Calculated properties

Formula & System & Theory & Remark & Result \\
\hline
Ta at the Σ5 (310)[001] symmetric tilt grain boundary in fcc Cu & one solute atom per 0.81 nm² & PBEsol & only its sign in r2SCAN was checked against measurements & change in ideal work of separation per segregant atom, Rice-Wang thermodynamic model, segregant remaining at its as-fractured site (negative if embrittling) 1.84 eV \\
monoclinic zirconia & Co$_\text{i}$ & r2SCAN & a lower state may be missing & μ_Co in the PAW sphere at defect charge state q = +3 1.77 μ_B; μ_Co in the PAW sphere at defect charge state q = +2 1.01 μ_B; μ_Co in the PAW sphere at defect charge state q = 0 1.31 μ_B \\